PBEsol on r2SCAN geometries predicts that dissolved Cd in TiSi2 in Cmcm (rich limits set by the pure elements or spontaneous vacancies, ignoring other compounds) (remark: the same calculation in r2SCAN missed its lab check) has an equilibrium activation energy of diffusion by Si vacancies, from its most stable site (Ti-rich) of 0.77 eV and an equilibrium activation energy of diffusion by Si vacancies, from its most stable site (Si-rich) of 1.78 eV.
r2SCAN gives solute Zn atoms in RuSi in Pm3̄m, no. 221 (chemical potentials bounded by the elemental phases or spontaneous vacancy formation, competing compounds not considered) (remark: this method missed its lab check; may not be converged with the cell's size; this route is in doubt) an equilibrium activation energy of diffusion by Si vacancies, from its most stable site (Ru-rich) of 2.28 eV and an equilibrium activation energy of diffusion by Si vacancies, from its most stable site (Si-rich) of 2.55 eV.